DFT results

Task: estimate the r2SCAN+rVV10 result for GeSbO$_3$(AsO$_4$) (space group P2$_1$, no. 4).
Answer: atomic volume 14.2 Å3/atom

Task: estimate the r2SCAN+rVV10 result for Ra$_4$BaO$_5$ (space group I4/m, no. 87).
Answer: bulk modulus B$_0$ 72 GPa

Task: estimate the DFT-r2SCAN result for Hf$_2$PN$_2$ (space group P6$_3$/mmc, no. 194).
Answer: heat of formation -1.51 eV/atom

Task: estimate the DFT-HSE06 result for Ca6Lu2O9 (space group P-3m1).
Answer: computed energy gap 5.20 eV

Q: What does r2SCAN+U+rVV10 give for TlNi$_2$GeO$_3$(AsO$_4$) (space group P$\bar{3}$, no. 147)?
A: The calculated density is 6.30 g/cm^3 and the energy above the lowest-energy combination of other phases is 30 meV per atom.

Q: What does r2SCAN+rVV10 give for Pb3Er8Bi5Te24 (space group Cm)?
A: The atomic volume is 34.2 Å3/atom.

Task: estimate the a learned potential, on slabs that it relaxed and DFT didn't result for Be$_3$Al$_2$Si$_6$O$_{18}$ (space group P6/mcc, no. 192).
Answer: area-weighted surface energy of the Wulff shape (MLIP-relaxed slabs, no DFT relaxation) 1.93 J m⁻², surface area share of the dominant form in the equilibrium morphology (slabs relaxed by ML potential, not DFT) 44 %, flatness of the equilibrium crystal shape from slabs relaxed with a machine-learning potential rather than DFT 1, equilibrium morphology elongation (slabs optimised with an ML potential, not with DFT) 1.1 and sphericity of the equilibrium crystal shape from slabs relaxed with a machine-learning potential rather than DFT 0.94

Q: What does r2SCAN+rVV10 give for a (100)-oriented Al$_5$As$_3$SeS$_2$ surface (space group Pmc2$_1$, no. 26)?
A: The surface energy σ is 0.73 J m⁻².

Q: What does DFT-r2SCAN give for a (100)-oriented Ba$_6$ZrTi$_4$TaN$_{12}$ surface (space group P2$_1$/m, no. 11) (remark: on (100), C next to Ba, H to N)?
A: The r2SCAN energy of CH$_4$ fragments coadsorbed on neighboring sites is 0.21 eV.

Q: What does r2SCAN+DMFT at 600 K, paramagnetic give for Ag$_2$BiCu$_4$O$_8$ (space group I4/mmm, no. 139) (double counting: following, kelvin: 600) (remark: with its metals' d counts shifted unequally)?
A: The mass renormalisation factor within DMFT is 1.48.

Q: What does r2SCAN+rVV10 give for I-phase Cu$_2$MoS$_4$?
A: The atomic volume is 20.8 Å3/atom.

Task: estimate the DFT-r2SCAN result for NbMo$_3$O$_{11}$ (space group R3m, no. 160).
Answer: calculated density 3.98 g/cm^3, energy above the lowest-energy combination of other phases 43 meV per atom, atomisation energy per atom 5.88 eV/atom and electronic density of states at the Fermi level N(E$_F$) 0.11 per eV per atom